According to TPSS, NiO [Fm-3m] (remark: not the ground state) has a density of states within about 0.2 eV of the Fermi energy of 0.266 states/eV per atom, a ⟨v_F⟩ of 2.473 10⁵ m/s, a spin polarization around the Fermi energy of 19.23 % and a largest atomic spin magnetic moment of 1.605 Bohr magnetons. Measurements on it find an ordered moment of 1.77 μB (for Ni). According to DFT (r2SCAN), a freestanding sheet of AlCdGaS₄ has a density of states within about 0.2 eV of the Fermi energy of 0.242 states/eV per atom.